Ag6Y5La (space group Cmmm) was studied in r2SCAN meta-GGA, where its worst-axis resistivity scaling figure of merit ρ0 × λ equals 17.6 ×10⁻¹⁶ Ω m².
Within r2SCAN meta-GGA, ScPa2B6C3 (space group P6/mmm) is found to have an average Bader charge of Pa of 2.04 e, an average Bader charge of Sc of 1.60 e, an average Bader charge of B of 0.24 e and an average Bader charge of C of -2.38 e.